DFT results

| Formula | Symmetry | Functional | Bulk elastic modulus [GPa] |
|---|---|---|---|
| B₂NP | #156 | PET-OMAD-S (machine-learned potential) | 214 |